According to DFT-PBEsol, ordered KAu2As0.5P0.5 (No. 5) (C2 ordering) has an energy of formation of -0.25 eV per atom.